First-principles data

hexagonal Y9Mg4Co (P63/mmc) / r2SCAN / μ0M 0.041 T / spin polarisation P(EF) -18 %
orthorhombic CsPbMoF6 (Imma) / r2SCAN+U / μ0M 0.20 T